First-principles data

polar o-phase (Pca21) HfO<sub>2</sub> (100) film with 6 layers of metal ions and vacuum on both sides, P ∥ c, 2 NH<sub>3</sub>(ads) per face, 25 Å² cell by r²SCAN on r²SCAN+rVV10 geometries (remark: not checked against measurements; the bare film is only metastable; it may have no barrier to the lower form; only metastable) => energy of adsorption on the initially bare film, per NH<sub>3</sub> (negative when energetically favoured) -0.903 eV